{"formula": "Dy2O2(SO4)", "sg": "C2/c", "case": "(20-1) surface, ending in 2 O over O", "xc": "r2SCAN", "remark": "4f levels left out", "energy of occupied surface states above the valence band maximum [eV]": 0.36, "bulk CBM minus lowest unoccupied surface-state energy [eV]": 0.43, "isotropic part of the surface stress tensor (positive for tension) [N/m]": 2.6}
{"formula": "Ca6Se5S", "sg": "C2/m, monoclinic", "case": "(010)-oriented surface, top layer Ca2Se2, then Ca2SeS", "xc": "r2SCAN+rVV10", "energy of occupied surface states above the valence band maximum [eV]": 0.57, "isotropic part of the surface stress tensor (positive for tension) [N/m]": 0.7}